Computed values

| Crystal | Space group | System | Functional | Average nearest-neighbor distance ⟨d_NN⟩ [Å] | Film thickness t from the outermost nuclear positions [Å] | Minimum distance between any two atoms [Å] |
|---|---|---|---|---|---|---|
| Y₃RhNi | P2₁/m | (010) slab, 7.9 Å thin film | DFT (r2SCAN) | 2.646 | 6.928 | 2.271 |